gas-phase reaction Sn(nacnac)2 → Sn(nacnac) + nacnac, nacnac: N,N'-dimethyl-2,4-pentanediiminato by PBE0-D3(BJ) (remark: not checked against measurements) -> DH_298 (bond dissociation enthalpy) 279.6 kJ/mol, entropy of reaction, ΔS_rxn (T = 298 K, P = 1 bar) 245 J/(mol K)
trigonal Cu2Al3 intermetallic (No. 164), Cu(Al) center, mult. 1, site sym. -3m. by RPBE + dilute-defect thermodynamics with r2SCAN vibrations (remark: not checked against measurements) -> log10 ceq (per lattice site) at 400 °C, stoichiometric composition -2.1, log10 of the equilibrium defect site fraction (per lattice site) at 400 °C, 0.2 at.% Al excess -2.2, log10 of the equilibrium defect site fraction (per lattice site) at 400 °C, 0.2 at.% Cu excess -2.1
TiN(100) (clean surface), N atom (in H9NSi3; bonded to 3 Si, and to Ti of the surface) of reacted trisilylamine (rearranged), 0.86 nm⁻² coverage by r2SCAN ΔSCF on r2SCAN+rVV10 geometries (remark: not checked against measurements; other products may be lower) -> N 1s CLS relative to N coordinated to 3 Si in an isolated SiH3(NSi2H6) molecule, with the pre-adsorption surface work function added -2.96 eV, initial-state N 1s binding energy shift (vs. N bound to 3 Si in gaseous SiH3(NSi2H6), work function of the adsorbate-free surface added) -0.62 eV, core-hole screening part of ΔEB(N 1s) relative to N coordinated by 3 Si in SiH3(NSi2H6)(g), with the adsorbate-free work function Φ added -2.34 eV
otherwise H-passivated Si(110) surface, reaction GeH2(g) → GeH2* (addition to dangling bonds; the Ge atom bridges the two sites) at two bonded surface atoms (bare Si and bare Si), cell cross-section 1.25 nm² parallel to the surface by HSE06-D3(BJ)//r2SCAN+rVV10 with a ωB97M-V cluster correction (remark: not checked against measurements) -> energy of the product relative to the separated reactants -2.58 eV
monoclinic HfO2 (No. 14), Cr(Hf) center, net spin moment: 2 μB for charge 0, 3 μB for charge -1 by HISS (remark: this method missed its lab check) -> acceptor ionization energy (0/-) 1.62 eV, transition level ε(0/-) measured down from the CBM 4.96 eV
clean Ru(0001) surface, reaction AlMe3 → C3H8Al* + H* (by C-H scission; AlMe3 = trimethylaluminium) at a full inhibitor layer of aniline (bound by aniline → C6H6N* + ½ H2; 1.9 per nm²), cell footprint 1.57 nm² by r2SCAN+rVV10 (remark: not checked against measurements; an unconfirmed saddle; other bonds change too) -> apparent barrier (transition state vs. separated reactants) -1.27 eV, activation barrier relative to the adsorbed state 0.29 eV, increase in TS energy caused by the inhibitor, relative to the uninhibited surface, each at its best site 0.44 eV
metathesis reaction WCl6(g) + SiH3N(CH3)2(g) → W(N(CH3)2)Cl5(g) + SiH3Cl(g) by PW6B95-D3(BJ)//ωB97X-D3(BJ) (remark: not checked against measurements; part of the path wasn't followed, so the barrier may be higher) -> activation enthalpy at 298 K relative to the separated reactants on the singlet surface 79.8 kJ/mol
rutile SnO2, (V(Sn) + V(O)) complex, charge -2, atom: Sn with 5 O at 1.93 to 2.10 Å, 2.3 Å from the defect by HSE06 ΔSCF on r2SCAN geometries (remark: such values missed their lab check, which had only other elements) -> Sn 3d core-level shift relative to the perfect crystal -0.37 eV
substitutional F at the O site in a-InGaZnO with In:Ga:Zn = 3:1:1, EF at CBM, vs. ½F2 and ½O2, original O-site coordination: 1 Zn (1.91 Å) + 2 In (2.02, 2.03 Å) by DD-PBE0 (remark: a learned potential made the glass; not checked against measurements; one site in one model) -> E_f (q = +1) -0.77 eV
orthorhombic titanium silicide (TiSi2) (No. 63), C(Si) center, Si 4c site with nearest-neighbor Si at 2.38 Å by r²SCAN -> ΔV_rel, 216-site supercell -8.7 Å^3, d_min(defect–Si) 1.98 angstrom, distance of the C defect atom from the centre of its site 0.46 angstrom, net atomic charge of the C defect atom from Bader analysis -2.13 e
β-Ga2O3, (V(O) + N(O)) complex, charge +2, spin 1/2, on the O site with 4 Ga at a mean 2.01 Å and the O site with 3 Ga at a mean 1.87 Å, about C1 symmetry, nucleus: Ga with 3 O at 1.84 to 1.87 Å and 1 N at 1.89 Å, 1.89 Å from the atom with the most spin by HSE06 -> ⁶⁹Ga quadrupolar coupling constant CQ 13.1 MHz, asymmetry parameter η 0.61, local spin population from Voronoi analysis -0.001 electrons, integrated s spin density inside the atomic PAW sphere -0.007 electrons, Np↑ − Np↓ in the atom's PAW sphere -0.009 electrons, d-projected spin magnetization within the atom's PAW sphere 0.009 electrons
diffusion of subsurface B toward the Al/Sc-terminated Al3Sc(111) surface, initial state: most stable subsurface site down to 2.15 Å, final state: most stable surface site, 1.1 B atoms nm⁻² by rev-vdW-DF2 + harmonic transition-state theory (remark: not checked against measurements; a host atom moved far off its site) -> common logarithm of the first-order rate constant (s⁻¹) at 200 °C 5.7, common logarithm of the first-order rate constant (s⁻¹) at 300 °C 7.0, common logarithm of the first-order rate constant (s⁻¹) at 400 °C 7.9